Calculated properties

According to DFT (PBE), ordered HgS₀.₅Te₀.₂₅Se₀.₂₅ [P4̄m2] (remark: doubtful: it includes the strain energy of another functional's geometry) has a formation energy per atom of -0.12 eV/atom. At the MACE-MPA-0 (machine-learned potential) level, Fe₅Co₄Pd [P4/mmm] shows a formation energy per atom of -0.03 eV/atom. According to DFT (r2SCAN), ordered Sr₀.₅Ca₀.₅HfO₃ [P4/mmm] (remark: doubtful: it includes the strain energy of another functional's geometry) has a formation energy per atom of -3.65 eV/atom. At the rev-vdW-DF2 level, HfZr₂SnS₈ [Cm] (remark: doubtful: it includes the strain energy of another functional's geometry) shows a formation energy per atom of -1.41 eV/atom. According to DFT (r2SCAN), CsCu₄S₃ [P4/mmm] has a formation energy per atom of -0.54 eV/atom. At the PBE+D3(BJ) level, VNbSe₄ [P6̄m2] shows a formation energy per atom of -0.76 eV/atom. At the optB88-vdW level, LiCuCl₂ [P4/mmm] shows a formation energy per atom of -1.27 eV/atom. According to DFT (PBE), ordered Ba₀.₅Ca₀.₅ZrO₃ [P4/mmm] has a formation energy per atom of -3.22 eV/atom. According to DFT (PBE), ordered Ba₀.₅Sr₀.₅VS₃ [P6̄m2] has a formation energy per atom of -1.31 eV/atom. According to rVV10, ordered Si₀.₅Ge₀.₅ [I4̄m2] (remark: doubtful: it includes the strain energy of another functional's geometry) has a formation energy per atom of 0.42 eV/atom. At the PET-OMat-S (machine-learned potential) level, GaAlNSb [R3m] (remark: doubtful: it includes the strain energy of another functional's geometry) shows a formation energy per atom of -0.07 eV/atom. At the LAK level, ZrAgTeSe [R3m] (remark: doubtful: it includes the strain energy of another functional's geometry) shows a formation energy per atom of -0.62 eV/atom. At the DFT (r2SCAN) level, LaSi2TaO8 [I-4m2] shows a formation energy per atom of -3.08 eV/atom. At the DFT (PBEsol) level, ordered BaS₀.₅Te₀.₅ [R3̄m] shows a formation energy per atom of -1.94 eV/atom. At the DFT (PBEsol) level, NiAgCuAl [F-43m] shows a formation energy per atom of -0.15 eV/atom. According to DFT (r2SCAN), TaVCN [P6̄] has a formation energy per atom of -0.70 eV/atom. At the DFT (PBE) level, ordered Cd₀.₅Zn₀.₅Te [P4̄m2] shows a formation energy per atom of -0.45 eV/atom. According to DFT (r2SCAN), Zr₃Al₃C₅ [P6₃/mmc] (remark: doubtful: it includes the strain energy of another functional's geometry) has a formation energy per atom of -0.76 eV/atom. According to WC, SrFe₂HfO₆ [R32] (remark: not the ground state; doubtful: it includes the strain energy of another functional's geometry) has a formation energy per atom of -2.36 eV/atom. According to DFT (PBEsol), Sr₂SnNbO₆ [P4/mmm] has a formation energy per atom of -2.59 eV/atom. At the PET-MAD-S 1.6 (machine-learned potential) level, L12 Pt₃Cd shows a formation energy per atom of -0.24 eV/atom. At the DFT (r2SCAN) level, CaSO₄ (calcium sulphate) [F4̄3m] (remark: doubtful: it includes the strain energy of another functional's geometry) shows a formation energy per atom of -2.26 eV/atom. Experiment gives CaSO4 (anhydrite, Cmcm) a formation enthalpy of -342.4 kcal/mol (298 K). At the DFT (PBEsol) level, ordered In₀.₅Ga₀.₅Sb [Cm] shows a formation energy per atom of -0.08 eV/atom. According to DFT (PBE), LaScTa₂S₈ [Cm] has a formation energy per atom of -1.26 eV/atom.